{"compound": "As8AuPt3", "space_group": "R-3", "system": "neutral vacant As site (Va_As) (next to 1 As and 3 Pt), 24-atom cell, chemical potentials of the pure elements", "method": "DFT (LDA)", "remark": "doubtful: it includes the strain energy of another functional's geometry", "defect formation enthalpy ΔHf [eV]": 2.97}